When the (201) surface of CoZn (space group P4/mmm) is calculated with DFT-r2SCAN, the γ_surf is 1.8 J m-2.
We ran DFT-r2SCAN on the Cs2Cr3Te4 (001) surface (space group C2/c) and found that its γ_surf is 0.1 J m-2.
When the Lu4Ti3O12 (1-20) surface (space group P1) is calculated with DFT-r2SCAN, the γ_surf is 1.1 J m-2.
We ran DFT-r2SCAN on the ZnMnS2 (010) surface (space group Pmc21) and found that its γ_surf is 0.5 J m-2.